CrNi₁₀Pt₂V₃ (Pmm2) by DFT-PBE => volume per atom 11.8 Å3/atom
CaIn2Se4 (Aem2) by DFT-PBE => average electron effective mass 0.20 m_e
AlB₂Ga₃N₆ (Cm) by PET-MAD-S 1.6 (machine-learned potential) => formation enthalpy -0.78 eV atom⁻¹
SiGe2Sb4 (P21/m) by DFT-PBEsol => volume per atom 31.9 Å3/atom